DFT results

[GGA-PBE] Sn3PtSr (I4mm): net spin moment = 0.00 μB per atom
[r2SCAN+rVV10] BaGeOS2 (P212121): net spin moment = 0.00 μB per atom
[r2SCAN+U] FeLiAs2O7 (C2): net spin moment = 0.00 μB per atom
[r2SCAN+rVV10] CaCu4P2 (R-3m): net spin moment = 0.00 μB per atom
[r2SCAN+rVV10] CaAgI3 (P-3m1): net spin moment = 0.00 μB per atom
[r²SCAN] Ta3HfYbGe4 (P21): net spin moment = 0.00 μB per atom
[HSE06] CuAg3I4 (P-43m): net spin moment = 0.00 μB per atom
[GGA-PBE] Cs3BP2 (Immm): net spin moment = 0.00 μB per atom